Simulation summary

| compound | space group | case | functional | remark | highest Γ-point phonon frequency [cm^-1] |
|---|---|---|---|---|---|
| CuSrBaO$_3$ | Imm2, orthorhombic | - | SevenNet-0+D3(BJ) (machine-learned potential) | without LO-TO splitting | 482 |
| PbS$_2$ | P4$_2$/nmc, tetragonal | - | PBE+D3(BJ) | without LO-TO splitting | 298 |
| Zn$_2$SeTe | R3m, rhombohedral | - | r2SCAN meta-GGA | without LO-TO splitting | 210 |
| TlAlP2 | R3m | - | DFT (PBEsol) | without LO-TO splitting | 411 |
| In$_2$RuLi | Fm-3m, cubic | +1.5% equibiaxial strain in (110) | SevenNet-0 (machine-learned potential) | without LO-TO splitting | 252 |
| InAlPSb | Pmm2, orthorhombic | - | DFT (PBE) | without LO-TO splitting | 346 |
| β-AlLi | Fd-3m, cubic | - | DFT (PBE) | without LO-TO splitting | 360 |
| Mg3ZnO4 | Cmmm | -1.6% uniaxial strain along [010] | PET-OMat-S (machine-learned potential) | without LO-TO splitting | 555 |
| AlTc$_2$ | I4/mmm, tetragonal | -2.25% uniaxial deformation along [001] | PET-OMAD-S (machine-learned potential) | without LO-TO splitting | 358 |
| NbGaC$_2$ | P6$_3$mc, hexagonal | - | DFT (PBE) | without LO-TO splitting | 776 |
| ZrHfO$_4$ | P-4m2, tetragonal | -1% equibiaxial strain in (001) | DFT (PBE) | without LO-TO splitting | 662 |
| Mg2CdWO6 | Imm2 | - | DFT (PBEsol) | without LO-TO splitting | 841 |
| NbAlO$_4$ | Pbcn, orthorhombic | - | r2SCAN meta-GGA | without LO-TO splitting | 857 |
| Al$_2$NP | R3m, rhombohedral | - | CHGNet 0.3.0 (machine-learned potential) | doubtful: it relaxed to a cell whose proportions differ from the given one's by over 8%; without LO-TO splitting | 449 |
| SnSi$_7$ | Pm, monoclinic | +1.5% equibiaxial strain in (100) | PET-OMat-S (machine-learned potential) | without LO-TO splitting | 478 |
| KCsBr$_2$ | P-3m1, trigonal | - | DFT (PBEsol) | without LO-TO splitting | 123 |